DFT results

According to HSE, TiO2 (Pnma) has a calculated energy gap of 4.5 eV. Measurements on TiO2 (anatase, I41/amd) find a band gap of 3.2 eV (bulk). At the GGA-PBEsol level, a neutral interstitial O atom in Ga2InP3 (I-4m2) (30-atom supercell, elemental reference states) shows a formation enthalpy of -1.4 eV. According to rev-vdW-DF2, the neutral S vacancy in WTaSSe3 (P3m1) (supercell of 24 atoms) (remark: doubtful) has a N(E) within ~0.4 eV of EF of 0.256 states/eV per atom. According to GGA-PBE, VHf3O8 (Cm) has a cell volume per atom of 14 Å^3/atom. At the GGA-PBEsol level, the (100) facet of PbSnSeTe (P4/nmm) (6.6 Å slab) shows a surface energy γ of 0.5 J m⁻². According to MACE-MPA-0 (machine-learned potential), Pd3Pt2NiGe3 (Pm) has a cell volume per atom of 15 Å^3/atom. According to r2SCAN+D3(BJ), a two-dimensional crystal of Bi2OS2 (P4/nmm) (2-layer) has a CBM depth below vacuum of 4.3 eV. According to rev-vdW-DF2, a neutral S-on-W antisite (site 1 of 4) in W4SSe7 (P3m1) (36-atom cell) has an average nearest-neighbor outward relaxation at the defect site of 0.079 Å and a maximum host-atom displacement of 0.160 Å.